Calculated properties

| Formula | System | Functional | Remark | Log10 of the rate constant of crossing the barrier in s⁻¹ (from the adsorbed state, 300 °C) | Log10 of the rate constant of crossing the barrier in s⁻¹ (from the adsorbed state, 400 °C) |
|---|---|---|---|---|---|
| α-cristobalite SiO2(101) with 4.9 single silanols per nm² | reaction O-H* + SbBr3 → O-SbBr2* + HBr (first ligand exchange), 1.63 nm² cell | transition-state theory on rev-vdW-DF2//r2SCAN+rVV10 | r2SCAN+rVV10 missed its lab check on barriers; a higher saddle may lie on the way; the products lie above the transition state | 6.6 | 7.5 |